Calculated properties

transition-state theory on rev-vdW-DF2//r2SCAN+rVV10 predicts that the reaction O-H* + O-AlMe2* → (O)2AlMe* + CH4 (later ligand exchange; following O-H* + AlMe3 → O-AlMe2* + CH4; the grafted Al is bonded to one O and one OH of the surface) on hydroxylated monoclinic HfO2(-111), with 2.3 terminal OH and 2.3 bridging OH per nm² (1.31 nm² cell) (remark: r2SCAN+rVV10 missed its lab check on barriers) has a log10 of the rate constant of crossing the barrier in s⁻¹ (100 °C) of -1.7, a log10 of the rate constant of crossing the barrier in s⁻¹ (200 °C) of 1.5, a log10 of the rate constant of crossing the barrier in s⁻¹ (300 °C) of 3.6 and a log10 of the rate constant of crossing the barrier in s⁻¹ (400 °C) of 5.0.
transition-state theory on HSE06-D3(BJ)//r2SCAN+rVV10 predicts that the reaction O-TiCl3* + H2O → O-TiCl2(OH)* + HCl (co-reactant's ligand exchange; following O-H* + TiCl4 → O-TiCl3* + HCl; the grafted Ti is bonded to one O and two OH of the surface) on hydroxylated α-Al2O3(0001), with 15.3 bridging OH per nm² (1.37 nm² cell) (remark: r2SCAN+rVV10 missed its lab check on barriers; the products lie above the transition state) has a log10 of the rate constant of crossing the barrier in s⁻¹ (from the adsorbed state, 300 °C) of 4.1 and a log10 of the rate constant of crossing the barrier in s⁻¹ (from the adsorbed state, 400 °C) of 5.2.